Computed values

Pb₇Bi₄Te₁₁Se₂ (space group No. 2), temperature: 600, bands: hse06, doping: 19 by Boltzmann transport at a constant relaxation time (r2SCAN's bands fitted to HSE06's, with spin-orbit coupling) => CRTA Seebeck coefficient α at 600 K for 10¹⁹ cm⁻³ electron doping -348 uV/K, electron conductivity effective mass at 600 K and a carrier concentration of 10¹⁹ cm⁻³ 0.27 mₑ, complexity factor at 600 K under 10¹⁹ cm⁻³ electron doping 4.7, maximum n-type power factor at 600 K (τ = 10 fs) 27.9 μW/(cm K²), best-axis power factor S²σ at optimal electron doping at 600 K for a relaxation time of 10 fs 34.7 μW/(cm K²), thermoelectric power factor (PF) anisotropy ratio, best/worst axis, with electron doping optimized for the best axis (T = 600 K) 1.5
LiAuGa2Te4 (space group I-42m), temperature: 600, bands: hse06, doping: 19 by Boltzmann transport at a constant relaxation time (r2SCAN's bands fitted to HSE06's, with spin-orbit coupling) => CRTA Seebeck coefficient α at 600 K for 10¹⁹ cm⁻³ electron doping -279 uV/K, electron conductivity effective mass at 600 K and a carrier concentration of 10¹⁹ cm⁻³ 0.22 mₑ, complexity factor at 600 K under 10¹⁹ cm⁻³ electron doping 2.7, maximum n-type power factor at 600 K (τ = 10 fs) 15.5 μW/(cm K²), best-axis power factor S²σ at optimal electron doping at 600 K for a relaxation time of 10 fs 17.1 μW/(cm K²), thermoelectric power factor (PF) anisotropy ratio, best/worst axis, with electron doping optimized for the best axis (T = 600 K) 1.4
SrNiO₃ (strontium nickelate) (space group No. 155), temperature: 600, bands: hse06, doping: 19 by Boltzmann transport at a constant relaxation time (r2SCAN's bands fitted to HSE06's, with spin-orbit coupling) => CRTA Seebeck coefficient α at 600 K for 10¹⁹ cm⁻³ electron doping -532 uV/K, electron conductivity effective mass at 600 K and a carrier concentration of 10¹⁹ cm⁻³ 1.92 mₑ, complexity factor at 600 K under 10¹⁹ cm⁻³ electron doping 2.1, maximum n-type power factor at 600 K (τ = 10 fs) 26.9 μW/(cm K²), best-axis power factor S²σ at optimal electron doping at 600 K for a relaxation time of 10 fs 38.9 μW/(cm K²), thermoelectric power factor (PF) anisotropy ratio, best/worst axis, with electron doping optimized for the best axis (T = 600 K) 14.0
CdZnSb4 (space group P212121), temperature: 600, bands: hse06, doping: 19 by Boltzmann transport at a constant relaxation time (r2SCAN's bands fitted to HSE06's, with spin-orbit coupling) => CRTA Seebeck coefficient α at 600 K for 10¹⁹ cm⁻³ electron doping -384 uV/K, electron conductivity effective mass at 600 K and a carrier concentration of 10¹⁹ cm⁻³ 0.42 mₑ, complexity factor at 600 K under 10¹⁹ cm⁻³ electron doping 3.6, maximum n-type power factor at 600 K (τ = 10 fs) 31.0 μW/(cm K²), best-axis power factor S²σ at optimal electron doping at 600 K for a relaxation time of 10 fs 46.3 μW/(cm K²), thermoelectric power factor (PF) anisotropy ratio, best/worst axis, with electron doping optimized for the best axis (T = 600 K) 5.2